DFT (r2SCAN) predicts that rhombohedral BaSi₂ (#160) has a magnetic moment of 0.00 μB per atom.
r²SCAN+rVV10 predicts that orthorhombic VOBr₂ (#71) has a magnetic moment of 0.00 μB per atom.
r²SCAN+D4 gives tetragonal MoOCl₄ (#79) a magnetic moment of 0.00 μB per atom.
hybrid DFT (HSE06) gives rhombohedral BaSbO₃ (#148) a magnetic moment of 0.00 μB per atom.
vdW-DF-cx gives PbCdI4 (P2/m) a magnetic moment of 0.00 μB per atom.
DFT (r2SCAN) gives tetragonal Pt₅AgSi (#123) a magnetic moment of 0.00 μB per atom.
DFT (PBEsol) predicts that LuPaTc2 (Fm-3m) has a magnetic moment of 0.00 μB per atom.
optB86b-vdW predicts that monoclinic BiBrF₂ (#12) has a magnetic moment of 0.00 μB per atom.
DFT (r2SCAN) predicts that cubic Cs₃AlF₆ (#225) has a magnetic moment of 0.00 μB per atom.
r²SCAN+rVV10 predicts that tetragonal Sr₅Sn₃ (#140) has a magnetic moment of 0.00 μB per atom.
rev-vdW-DF2 gives rhombohedral LiZnO (#166) a magnetic moment of 0.00 μB per atom.
DFT (r2SCAN) gives TcPt2 (I4/mmm) a magnetic moment of 0.00 μB per atom.
DFT (r2SCAN) predicts that trigonal Be₂Br₃F (#162) has a magnetic moment of 0.00 μB per atom.
DFT (r2SCAN) gives cubic NiRhIr₆ (#225) a magnetic moment of 0.34 μB per atom.
r²SCAN+D3 gives trigonal TaAs₂S₂ (#156) a magnetic moment of 0.00 μB per atom.
r²SCAN+rVV10 gives tetragonal Sr₂Au₃Ga₈ (#139) a magnetic moment of 0.00 μB per atom.